Calculated properties

Formula & Symmetry & Theory & Remark & Result \\
\hline
CoWAs2 & P63/mmc & DFT-HSE06 & - & mean density of states in a window of roughly ±0.2 eV centred on EF 0.376 states/eV per atom; isotropic shear modulus μ (Hill approximation) 114.9 GPa; VRH-averaged elastic modulus E 289.5 GPa; C11 313.2 GPa; C12 126.5 GPa; C13 149.4 GPa \\
Cs2CeBr6 & P-3m1 & DFT-PBEsol & without LO-TO splitting & ω_max(Γ) 199 cm⁻¹ \\